Calculated properties

Ca₂Cu₄PtGe₃ in C222, point defect Si(Ge) (4-fold site), 1 out of 9; r2SCAN+SOC; density of states within about 0.4 eV of the Fermi level 0.382 states/eV per atom
Cu₂HgGeS₂Te₂ in Fmm2; PBEsol; bulk modulus 63 GPa
Pb5SSe2Te2 in I4mm, (010) surface, 9.3 Å film; HISS; electron affinity 3.63 eV
Si₂CGe in C2/m, (010)-oriented surface, t_film = 3.5 Å; PBEsol; surface energy 0.69 J/m²
V₅Pd in C2/m, (100)-oriented surface, t_film = 4.4 Å; r2SCAN+D3(BJ) (remark: doubtful); work function 3.60 eV
TiMo3 in Immm, (010) surface, 8.8 Å film; r2SCAN; density of states within about 0.2 eV of the Fermi level 0.948 states/eV per atom
IrRhNi₂ in I-4m2, (100)-oriented surface, t_film = 3.6 Å; LDA; density of states within about 0.2 eV of the Fermi level 2.117 states/eV per atom
BaMgAu in P-6m2, point defect Sr(Ba), 1 out of 8; HSE06 (remark: doubtful: it includes the strain energy of another functional's geometry); substitution energy -0.02 eV
TiMoN in I4₁md, (110)-oriented surface, t_film = 4.4 Å; PBEsol; surface energy 3.00 J/m²
LiO (dilithium peroxide) in Pnma, (001)-oriented surface, t_film = 12.3 Å; r2SCAN+rVV10; electron affinity 2.06 eV
Y₅Au₄Al in P4/mmm, (110)-oriented surface, t_film = 5.0 Å; GAM (remark: doubtful); density of states within about 0.2 eV of the Fermi level 1.162 states/eV per atom
Sc2Zn2Al in P4/mbm; r2SCAN; lattice constant a 6.732 Å; lattice constant c 4.068 Å; density 4.462 g/cm³; mean distance to the nearest neighbour 2.630 Å; shortest distance between two atoms 2.468 Å